DFT results

We ran GGA-PBEsol on the (001) surface of Ni (Fm-3m) (3.5 Å film) and found that its average nearest-neighbor distance is 2.366 Å, its extent of the slab's atomic coordinates along the surface normal is 1.613 Å and its minimum nearest-neighbour distance is 2.366 Å.
When the (110) surface of L10 NiZn (P4/mmm) (11.5 Å film) is calculated with GGA-PBE, the average nearest-neighbor distance is 2.496 Å, the extent of the slab's atomic coordinates along the surface normal is 9.788 Å and the minimum nearest-neighbour distance is 2.443 Å.